DFT results

formula & space group & case & theory & result \\
\hline
Y2Zn15Ga2 & R-3m & - & r²SCAN+rVV10 & net magnetic moment μ 0.00 Bohr magnetons per atom \\
HfIn$_{2}$F$_{6}$ & P-3m1 & (10-13) face & r2SCAN & specific surface energy 0.13 J/m² \\